Simulation summary

Compound & Space group & Method & V/N [Å3/atom] \\
\hline
InAgSeTe & R-3m & DFT (PBEsol) & 25.8 \\
copper aluminum gallium oxide CuAl$_{2}$Ga$_{3}$O$_{8}$ & R3m & hybrid DFT (HSE06) & 9.9 \\